| crystal | symmetry | system | theory | remark | result |
|---|---|---|---|---|---|
| Ag<sub>2</sub>PdO<sub>2</sub> | No. 71 | biaxially strained by +1% in the (010) plane | r2SCAN | without LO-TO splitting | ω<sub>max</sub>(Γ) 472 cm⁻¹ |
| SiO<sub>2</sub> | No. 1 | +2% [100] uniaxial strain | r2SCAN | - | E(ε) − E(0) 2.254 meV per atom; uniaxial stress (tension positive) 2.347 GPa |